{"formula": "cubic HfPtSi", "sg": "F-43m", "xc": "rev-vdW-DF2", "bulk modulus B_0 [GPa]": 168}